We ran AM05 on BaSrLaCa3 (I4/mmm, No. 139) (remark: doubtful: it includes the strain energy of another functional's geometry) and found that its energy of mixing from BaSr2Ca3 and BaLa2Ca3 in the P4/mmm structure is 26.64 meV/atom.